crystal & space group & system & functional & remark & E$_{C}$ − E$_{D}$ [eV] & depth of the deepest CTL from the closest band edge [eV] \\
\hline
O$_{16}$Sn$_{7}$Ti & Immm & Mo substituting for Sn (Mo$_{Sn}$) & r2SCAN, against HSE06's band edges & - & 0.55 & 1.58 \\
AlS & R3m & Cl interstitial (Cl$_{i}$) & a hydrogen-like model (on r2SCAN+rVV10's band mass) & a hydrogen-like estimate & 0.15 & 0.15 \\